DFT results

| compound | space group | method | result |
|---|---|---|---|
| BH2O5P | P1, #1 | r2SCAN+rVV10 | bulk modulus 45 GPa |
| RhSnSb | F-43m | r2SCAN | bulk modulus 113 GPa |
| AgS16Sc31Se32 | C2/m, #12 | r2SCANh | calculated band gap with spin-orbit coupling 0.86 eV; density 4.05 g/cm³; energy above competing phases 20 meV/atom |
| Ag3HgAl2 | P-6m2 | r2SCAN | magnetic moment 0.00 μB per atom |